DFT results

We ran r2SCAN on PtGeSe (P213, cubic) and found that its density is 10.34 g/cm³, its energy above competing phases is 21 meV/atom and its cohesive energy is 4.62 eV/atom. As measured, PtGeSe (Pca21) has a density of 10.57 g/cm³ (X-ray density).